Calculated properties

| Crystal | System | Functional | Remark | V(r = 0.6 Å) [eV] | V(r = 0.7 Å) [eV] | V(r = 0.8 Å) [eV] |
|---|---|---|---|---|---|---|
| isolated system of one neutral neon atom and one neutral rhenium atom | lowest electronic state found, relative to the separate atoms | scalar-relativistic ωB97M-V | not checked against measurements | 597.1 | 337.2 | 200.6 |